Calculated properties

Q: What does r2SCAN+D3(BJ) give for KB$_{2}$AsO$_{6}$ [R-3, no. 148] (remark: doubtful: it includes the strain energy of another functional's geometry)?
A: The E$_{form}$ is -2.12 eV per atom.

Task: estimate the PBEsol result for LaScGeO$_{5}$ [C2/c, no. 15].
Answer: E$_{form}$ -2.94 eV per atom

Task: estimate the rVV10 result for In$_{4}$O$_{4}$I$_{3}$Br [Cm, no. 8].
Answer: E$_{form}$ -1.29 eV per atom

Task: estimate the r2SCAN result for La$_{2}$B$_{3}$C [Imm2, no. 44].
Answer: E$_{form}$ -0.24 eV per atom